Simulation summary

compound & symmetry & functional & total magnetic moment per atom [μB per atom] \\
\hline
hexagonal K₂NaAs & P6₃/mmc & r2SCAN+rVV10 & 0.0 \\